First-principles data

* Ga3AlSb4 in P-43m, cubic, (310)-oriented surface: r2SCAN+rVV10 surface energy 0.8 J/m²
* Ca7CuV8O16 in C2, monoclinic, (11-1)-oriented surface: r2SCAN meta-GGA surface energy 1.3 J/m²
* HfPdCu2 in Pmmn, orthorhombic, (021)-oriented surface: r2SCAN meta-GGA surface energy 1.7 J/m²
* In32CP31 in P-43m, cubic, (211)-oriented surface: r2SCAN+rVV10 surface energy 1.0 J/m²
* FeSi-type PtAl, (100)-oriented surface: DFT-LDA surface energy 1.7 J/m²
* CaBiO3 in P21/c, monoclinic, (11-3)-oriented surface: r2SCAN+rVV10 surface energy 1.0 J/m²
* alpha-SrAl2O4, (10-2)-oriented surface: r2SCAN+rVV10 surface energy 1.6 J/m²
* KDyO2 in R-3m, rhombohedral, (10-14)-oriented surface: r2SCAN meta-GGA surface energy 0.7 J/m²